First-principles data

## Pb₃SiGe₄ (#25)
DFT-PBEsol results
near-Fermi-level density of states (DOS, window half-width ≈ 0.4 eV): 0.220 states/eV per atom
Hill-averaged shear modulus GH: 19.45 GPa
modulus of elasticity (Hill average): 51.35 GPa
Γ-point frequency of the computational cell's topmost phonon branch: 334.7 cm-1
ΔH_mix relative to Pb₃Ge₅ (Pmm2) and Pb₃Si₅ (Pmm2): 4.022 meV/atom
Poisson's ratio (Voigt–Reuss–Hill average): 0.320

## AlB₃N₄ (#8)
rev-vdW-DF2 results
atomic volume: 8.6 A^3/atom

## HfReSn₂S₈ (#12)
r2SCAN+D3(BJ) results
E_form: -0.80 eV atom⁻¹

## SiGe₃C₄ (#215)
PET-OMAD-S (machine-learned potential) results
atomic volume: 11.5 A^3/atom

## SrPtSb₂ (#65)
DFT-PBEsol results
ΘD (elastic): 188.6 K

## Pd₄Cu (#139)
r2SCAN+SOC results
remark: doubtful
near-Fermi-level density of states (DOS, window half-width ≈ 0.2 eV): 1.595 states/eV per atom

## HfRu₂P₂ (#139)
WC results
near-Fermi-level density of states (DOS, window half-width ≈ 0.2 eV): 0.345 states/eV per atom

## BaIr (#166)
DFT-HSE06 results
remark: doubtful
spin polarization near EF: -23.65 %

## tin(IV) sulfide (SnS₂) (#166), biaxially strained by +1.6% in the (0001) plane, cell otherwise fixed
rVV10 results
strain energy per atom: 5.352 meV/atom
mean in-plane stress σ∥ (positive = tensile): 2.187 GPa

## CsKPb₂O₃ (#5)
r2SCAN+rVV10 results
atomic volume: 23.8 A^3/atom

## Mg₅CdZn₄Sn₂ (#139), under biaxial strain of +2.4% in the (001) plane
DFT-r2SCAN results
atomic volume: 20.0 A^3/atom

## Ca₂Mg₃La (#123)
DFT-PBEsol results
product of resistivity and electron mean free path along the c direction: 27.31 10⁻¹⁶ Ω m²